Simulation summary

## Zr₂Rh₅As (No. 55)
r²SCAN results
sunlight absorbed by an opaque piece: 44 %
daylight through a 10 nm film: 15 %
width of hyperbolic range: 0.00 eV
mean interband ε2 from 800 to 2500 nm: 37

## Bi₂GeTe₄ (No. 166)
r2SCAN+rVV10 results
shear modulus: 22.1 GPa
Young's modulus: 54.1 GPa
Poisson ratio: 0.22
density: 7.31 g/cm³
hydrostatic bulk modulus: 30.5 GPa
universal anisotropy index: 1.5
measured: density = 7.512 g/cm³ (trigonal, calculated from X-ray cell)